Task: estimate the r²SCAN result for TiRuIr2 in P4/mmm.
Answer: bulk modulus 303 GPa

Task: estimate the HISS result for K5AgO2Se in P4/mmm (+1% uniaxial strain along [001]) (remark: doubtful).
Answer: average electron effective mass 0.65 mₑ

Q: What does r²SCAN+D3(BJ) give for TiNb3S8 in P-3m1?
A: The ΔHf is -1.33 eV per atom.

Q: What does revTPSS give for ordered TiRhAs0.25P0.75 in P-43m?
A: The computed energy gap is 0.90 eV.

Q: What does BEEF-vdW give for FeNi2 in P-3m1?
A: The ΔHf is -0.02 eV per atom.

Task: estimate the r²SCAN result for YCuPb in P63/mmc.
Answer: average volume per atom 22.6 Å³ per atom

Task: estimate the r²SCAN-L result for CsRbNbCl4Br2 in I-4m2 (ε_[001] = +1.5%, uniaxial).
Answer: DOS near EF (about ±0.2 eV) 1.272 states/eV per atom

Task: estimate the PET-OMat-S (machine-learned potential) result for RuAgCo2Al4 in I4/mmm.
Answer: average volume per atom 13.2 Å³ per atom

As measured, IrSe2 (Pnma) has an optical gap of 1.0 eV (298 K, approximate).
Task: estimate the HSE06 result for pyrite IrSe2.
Answer: computed energy gap 0.00 eV

Task: estimate the HSE12s result for Li3AgY4Se8 in P-3m1.
Answer: computed energy gap 1.99 eV

Task: estimate the PBEsol result for NbAl2Co in I4/mmm (treated as non-magnetic).
Answer: DOS near EF (about ±0.4 eV) 1.150 states/eV per atom and energy relative to the ferromagnetically initialized state 12.14 meV per Co atom

Task: estimate the PBEsol+DMFT result for AuPd2NiSn2 in P3m1.
Answer: largest persistent d-electron local moment in the paramagnet 0.052 Bohr magnetons, maximum short-time (τ = 0) d-shell moment 0.947 Bohr magnetons and ratio of the quasiparticle effective mass to the band mass 1.155